With r²SCAN on r²SCAN+rVV10 geometries, we obtain for one Ar atom in amorphous Hf2Si2O5N2 (at one cell's bottleneck, in a ring of 1 Hf, 5 Si, 4 N and 2 O atoms, centred 2.06 Å from the nearest atom of the undisturbed glass, closest contact Ar to O 2.43 Å) (remark: not checked against measurements; a learned potential made the glass; the energy may include a settling of the glass) a diffusion energy barrier ΔE_diff (top of the easiest pathway through the glass, with the lowest-energy site as zero) of 2.73 eV.
Calculations on one Kr atom in amorphous GeSe2 (at one cell's bottleneck, centred 2.23 Å from the nearest atom of the undisturbed glass, closest contact Kr to Se 3.14 Å) with r²SCAN on r²SCAN+rVV10 geometries (remark: not checked against measurements; a learned potential made the glass; counted from a lower form of the glass) yield a diffusion energy barrier ΔE_diff (top of the easiest pathway through the glass, with the lowest-energy site as zero) of 1.34 eV.